{"compound": "the gas-phase dissociative ionization e⁻ + RhCp(CO)(OH2) → Rh(CO)(OH2)⁺ + Cp + 2 e⁻", "method": "PBE0-D3(BJ)//ωB97X-D3(BJ)", "remark": "not checked against measurements; a ground state's spin is unsure", "thermochemical threshold energy at 0 K [eV]": 9.81}
{"compound": "gas-phase electron-impact dissociative ionization e + RuI(CO)4 → Ru(CO)4⁺ + I + 2e", "method": "B2GP-PLYP-D3(BJ)//ωB97X-D3(BJ)", "remark": "not checked against measurements", "thermochemical threshold energy at 0 K [eV]": 9.62}
{"compound": "gas-phase dissociative ionization e⁻ + GaCl2(Me-amd) → GaCl(Me-amd)⁺ + Cl + 2 e⁻", "system": "Me-amd: N,N'-dimethylacetamidinato", "method": "r²SCAN-D4//ωB97X-D3(BJ)", "remark": "not checked against measurements", "thermochemical threshold energy at 0 K [eV]": 10.60}
{"compound": "gas-phase dissociative electron attachment e⁻ + nBuNH2 → nPr⁻ + CH2NH2", "system": "parent molecule: butylamine", "method": "CCSD(T)//ωB97X-D3(BJ)", "remark": "not checked against measurements", "thermochemical threshold energy at 0 K [eV]": 3.49}
{"compound": "electron-induced ion-pair dissociation of gaseous SnCl2(NH3) into NH3⁺ and SnCl2⁻", "method": "CCSD(T)//ωB97X-D3(BJ)", "remark": "not checked against measurements", "thermochemical threshold energy at 0 K [eV]": 9.45}
{"compound": "gas-phase ion-pair formation e⁻ + 2-C5F8 → CF3CCCF2CF2⁺ + F⁻ + e⁻", "system": "parent molecule: octafluoro-2-pentyne", "method": "PBE0-D3(BJ)//ωB97X-D3(BJ)", "remark": "not checked against measurements", "thermochemical threshold energy at 0 K [eV]": 10.85}
{"compound": "gas-phase dissociative ionization e⁻ + c-C4H2F4 → C4HF4⁺ (SMILES FC1(F)[C]=CC1(F)F) (rearranged) + H + 2 e⁻", "system": "parent molecule: 3,3,4,4-tetrafluorocyclobutene", "method": "B2GP-PLYP-D3(BJ)//ωB97X-D3(BJ)", "remark": "this method's mean absolute error is over its lab check's limit", "thermochemical threshold energy at 0 K [eV]": 12.50}
{"compound": "the gas-phase dissociative electron attachment e⁻ + C2H3Cl → CH2CCl + H⁻", "system": "parent molecule: chloroethylene", "method": "CCSD(T)//ωB97X-D3(BJ)", "remark": "not checked against measurements", "thermochemical threshold energy at 0 K [eV]": 3.90}
{"compound": "gas-phase reaction e + IrCl(PF3) → PF3⁺ + IrCl + 2e", "method": "ωB97M-V//ωB97X-D3(BJ)", "remark": "not checked against measurements", "thermochemical threshold energy at 0 K [eV]": 13.64}
{"compound": "the gas-phase dissociative ionization e⁻ + AlMe(NMe2) → Al(NMe2) + CH3⁺ + 2 e⁻", "method": "r²SCAN-D4//ωB97X-D3(BJ)", "remark": "not checked against measurements", "thermochemical threshold energy at 0 K [eV]": 11.92}
{"compound": "gas-phase dissociative electron attachment e⁻ + GeMe3(OSiMe3) → GeMe2(OSiMe3)⁻ + CH3", "method": "ωB97M-V//ωB97X-D3(BJ)", "remark": "not checked against measurements", "thermochemical threshold energy at 0 K [eV]": 1.71}
{"compound": "gas-phase ion-pair formation e⁻ + SiHMe(OEt)2 → SiH(OEt)2⁺ + CH3⁻ + e⁻", "method": "ωB97M-V//ωB97X-D3(BJ)", "remark": "not checked against measurements", "thermochemical threshold energy at 0 K [eV]": 10.11}